Computed values

## GeHfO4 [I41/a], -1.2% equibiaxial strain in (110)
PBEsol results
onset of the high-absorption region (α ≥ 10/μm): 4.681 eV
optical reflectance for 589 nm light: 14.56 %
real refractive index (589 nm): 2.234
extinction coefficient at 589 nm: 0.000
real refractive index (193 nm): 2.979
extinction coefficient at 193 nm: 0.714

## 2H-WTe2 [P63/mmc], +0.75% uniaxial strain along [11-20]
rev-vdW-DF2 results
remark: doubtful
onset of the high-absorption region (α ≥ 10/μm): 1.369 eV

## O6RuSr2Y [C2/m]
TM results
onset of the high-absorption region (α ≥ 10/μm): 1.947 eV
optical reflectance for 589 nm light: 25.65 %
real refractive index (589 nm): 2.905
extinction coefficient at 589 nm: 0.617
real refractive index (193 nm): 2.366
extinction coefficient at 193 nm: 0.862

## wadsleyite (Mg2O4Si) [Imma], external pressure of 20 GPa
EV93 results
onset of the high-absorption region (α ≥ 10/μm): 7.663 eV
optical reflectance for 589 nm light: 6.500 %
real refractive index (589 nm): 1.684
extinction coefficient at 589 nm: 0.000
real refractive index (193 nm): 1.895
extinction coefficient at 193 nm: 0.032
measured: Mg2O4Si (beta, Imma) at ambient pressure: refractive index 1.702 (mean index of birefringent phase)

## BaBi2S4 [Cmcm]
r²SCAN results
onset of the high-absorption region (α ≥ 10/μm): 2.243 eV
optical reflectance for 589 nm light: 36.75 %
real refractive index (589 nm): 4.052
real refractive index (193 nm): 1.379
extinction coefficient at 193 nm: 1.456

## 2H-CuO2Y [P63/mmc], -1.5% equibiaxial strain in (0001)
evGW0@r2SCAN results
onset of the high-absorption region (α ≥ 10/μm): 4.465 eV
optical reflectance for 589 nm light: 12.15 %
real refractive index (589 nm): 2.071
extinction coefficient at 589 nm: 0.000
real refractive index (193 nm): 1.853
extinction coefficient at 193 nm: 0.728

## AsCaO3 [R-3]
HLE17 results
onset of the high-absorption region (α ≥ 10/μm): 2.327 eV
optical reflectance for 589 nm light: 23.75 %
real refractive index (589 nm): 2.901
extinction coefficient at 589 nm: 0.040
real refractive index (193 nm): 2.299
extinction coefficient at 193 nm: 0.968

## AgGaO2 [Pna21], under +1.8% shear between [001] and [010]
r²SCAN results
onset of the high-absorption region (α ≥ 10/μm): 3.269 eV
optical reflectance for 589 nm light: 13.11 %
real refractive index (589 nm): 2.098
extinction coefficient at 589 nm: 0.249
real refractive index (193 nm): 1.936
extinction coefficient at 193 nm: 0.703

## Ba2IKO6 [R-3]
GAM results
onset of the high-absorption region (α ≥ 10/μm): 4.192 eV
optical reflectance for 589 nm light: 10.76 %
real refractive index (589 nm): 1.976
extinction coefficient at 589 nm: 0.000
real refractive index (193 nm): 2.460
extinction coefficient at 193 nm: 0.566

## CuAu-type CuInS2, -1.6% equibiaxial strain in (001)
PBE0 results
onset of the high-absorption region (α ≥ 10/μm): 2.634 eV
optical reflectance for 589 nm light: 22.71 %
real refractive index (589 nm): 2.778
extinction coefficient at 589 nm: 0.323
real refractive index (193 nm): 2.465
extinction coefficient at 193 nm: 1.459
measured: unstrained CuInS2 (chalcopyrite, I-42d): refractive index 2.6

## In2Al6Sb5As3 [P3m1], -1% biaxial strain in the (0001) plane
TASK results
onset of the high-absorption region (α ≥ 10/μm): 3.081 eV
optical reflectance for 589 nm light: 27.34 %
real refractive index (589 nm): 3.190
extinction coefficient at 589 nm: 0.073
real refractive index (193 nm): 1.420
extinction coefficient at 193 nm: 2.660

## HgPbTe4Zn2 [P3m1]
BEEF-vdW results
onset of the high-absorption region (α ≥ 10/μm): 1.363 eV
optical reflectance for 589 nm light: 35.42 %
real refractive index (589 nm): 3.680
extinction coefficient at 589 nm: 0.944
real refractive index (193 nm): 1.171
extinction coefficient at 193 nm: 1.937

## BiO4Ta [I41/amd]
LC-ωPBE results
onset of the high-absorption region (α ≥ 10/μm): 9.969 eV
optical reflectance for 589 nm light: 8.154 %
real refractive index (589 nm): 1.799
extinction coefficient at 589 nm: 0.000
real refractive index (193 nm): 1.949
extinction coefficient at 193 nm: 0.000

## AlB3N3P [P-6m2]
HSE06 results
onset of the high-absorption region (α ≥ 10/μm): 3.307 eV
optical reflectance for 589 nm light: 18.89 %
real refractive index (589 nm): 2.537
extinction coefficient at 589 nm: 0.003
real refractive index (193 nm): 2.251
extinction coefficient at 193 nm: 1.004

## GeMgO4Zn [Cm], in the unit cell of MgZnHfO4
r²SCAN results
remark: doubtful: a control may not isolate what it is meant to, or may not be quite as described
onset of the high-absorption region (α ≥ 10/μm): 3.585 eV
optical reflectance for 589 nm light: 12.19 %
real refractive index (589 nm): 2.072
extinction coefficient at 589 nm: 0.034
real refractive index (193 nm): 2.074
extinction coefficient at 193 nm: 0.534

## Ga3SbSe2Te4 [Pm]
r2SCAN+D3(BJ) results
onset of the high-absorption region (α ≥ 10/μm): 1.161 eV
optical reflectance for 589 nm light: 41.80 %
real refractive index (589 nm): 4.147
real refractive index (193 nm): 1.468
extinction coefficient at 193 nm: 2.007

## GePbSe4Sr [Ama2], under +3.6% shear between [100] and [010]
r²SCAN results
onset of the high-absorption region (α ≥ 10/μm): 2.427 eV
optical reflectance for 589 nm light: 29.84 %
real refractive index (589 nm): 3.404
extinction coefficient at 589 nm: 0.103
real refractive index (193 nm): 1.783
extinction coefficient at 193 nm: 1.982

## Al5As5InSb [P3m1]
r²SCAN results
onset of the high-absorption region (α ≥ 10/μm): 2.859 eV
optical reflectance for 589 nm light: 30.71 %
real refractive index (589 nm): 3.483
extinction coefficient at 589 nm: 0.092
real refractive index (193 nm): 1.288
extinction coefficient at 193 nm: 2.643

## orthorhombic perovskite CdO3Ti [Pnma], +1.6% [001] uniaxial strain
HSE06 results
onset of the high-absorption region (α ≥ 10/μm): 4.006 eV
optical reflectance for 589 nm light: 17.61 %
real refractive index (589 nm): 2.446
extinction coefficient at 589 nm: 0.000
real refractive index (193 nm): 1.841
extinction coefficient at 193 nm: 1.122

## orthorhombic perovskite MgO3Ti [Pnma]
GW (G0W0 from HSE06) results
onset of the high-absorption region (α ≥ 10/μm): 4.775 eV
optical reflectance for 589 nm light: 14.29 %
real refractive index (589 nm): 2.215
extinction coefficient at 589 nm: 0.000
real refractive index (193 nm): 2.485
extinction coefficient at 193 nm: 1.649
measured: MgO3Ti (geikielite (hexagonal), R-3): refractive index 2.19 (mean index)

## zinc-blende MgSe [F-43m], -1.5% biaxial strain in the (001) plane
r²SCAN results
onset of the high-absorption region (α ≥ 10/μm): 4.574 eV
optical reflectance for 589 nm light: 14.15 %
real refractive index (589 nm): 2.206
extinction coefficient at 589 nm: 0.000
real refractive index (193 nm): 1.990
extinction coefficient at 193 nm: 1.859
measured: unstrained MgSe (rock salt, Fm-3m): refractive index 2.44 (at 589 nm)

## OScSi [R-3m], in the unit cell of YSiO
GW (G0W0 from r2SCAN) results
onset of the high-absorption region (α ≥ 10/μm): 1.833 eV
optical reflectance for 589 nm light: 37.29 %
real refractive index (589 nm): 3.826
extinction coefficient at 589 nm: 1.055
real refractive index (193 nm): 1.647
extinction coefficient at 193 nm: 1.794

## CaO6Pb2Ti [F-43m]
r²SCAN results
onset of the high-absorption region (α ≥ 10/μm): 3.574 eV
optical reflectance for 589 nm light: 19.43 %
real refractive index (589 nm): 2.576
extinction coefficient at 589 nm: 0.000
real refractive index (193 nm): 1.961
extinction coefficient at 193 nm: 1.488

## Li4Hf2Se5S [Pm]
HSE06 results
onset of the high-absorption region (α ≥ 10/μm): 2.919 eV
optical reflectance for 589 nm light: 25.44 %
real refractive index (589 nm): 3.034
extinction coefficient at 589 nm: 0.072
real refractive index (193 nm): 2.410
extinction coefficient at 193 nm: 1.736

## Mg2O6TiZr [R3], +3% biaxial strain in (11-20), no Poisson relaxation
PBEsol results
onset of the high-absorption region (α ≥ 10/μm): 3.705 eV
optical reflectance for 589 nm light: 16.36 %
real refractive index (589 nm): 2.358
extinction coefficient at 589 nm: 0.000
real refractive index (193 nm): 2.169
extinction coefficient at 193 nm: 1.321

## O8PbSn3 [Pm]
PBEsol results
onset of the high-absorption region (α ≥ 10/μm): 2.397 eV
optical reflectance for 589 nm light: 19.69 %
real refractive index (589 nm): 2.537
extinction coefficient at 589 nm: 0.355
real refractive index (193 nm): 2.198
extinction coefficient at 193 nm: 0.554

## 4H-SZn, +0.5% equibiaxial strain in (11-20)
PBEsol results
onset of the high-absorption region (α ≥ 10/μm): 3.606 eV
optical reflectance for 589 nm light: 22.57 %
real refractive index (589 nm): 2.809
extinction coefficient at 589 nm: 0.029
real refractive index (193 nm): 2.277
extinction coefficient at 193 nm: 2.152
measured: unstrained SZn (zincblende, F-43m): refractive index 2.3

## BaO3Pb2 [C2/c], external pressure of 2 GPa
r²SCAN results
onset of the high-absorption region (α ≥ 10/μm): 2.843 eV
optical reflectance for 589 nm light: 20.16 %
real refractive index (589 nm): 2.630
extinction coefficient at 589 nm: 0.006
real refractive index (193 nm): 1.710
extinction coefficient at 193 nm: 1.438

## HgPb5S3Te3 [P3m1]
GW (G0W0 from r2SCAN) results
onset of the high-absorption region (α ≥ 10/μm): 1.281 eV
optical reflectance for 589 nm light: 50.67 %
real refractive index (589 nm): 5.046
extinction coefficient at 589 nm: 2.090
real refractive index (193 nm): 1.204
extinction coefficient at 193 nm: 1.570

## BiI6InRb2 [Fm-3m]
M06-2X results
onset of the high-absorption region (α ≥ 10/μm): 3.098 eV
optical reflectance for 589 nm light: 17.41 %
real refractive index (589 nm): 2.432
extinction coefficient at 589 nm: 0.000
real refractive index (193 nm): 1.262
extinction coefficient at 193 nm: 1.085

## C3H3BrO2 [Cmc21], external pressure of 1 GPa
HSE06+D3 results
onset of the high-absorption region (α ≥ 10/μm): 4.093 eV
optical reflectance for 589 nm light: 8.681 %
real refractive index (589 nm): 1.835
extinction coefficient at 589 nm: 0.000
real refractive index (193 nm): 2.073
extinction coefficient at 193 nm: 0.163

## BeS3TeZn3 [R3m]
mBEEF results
onset of the high-absorption region (α ≥ 10/μm): 3.824 eV
optical reflectance for 589 nm light: 19.31 %
real refractive index (589 nm): 2.568
extinction coefficient at 589 nm: 0.001
real refractive index (193 nm): 2.807
extinction coefficient at 193 nm: 2.390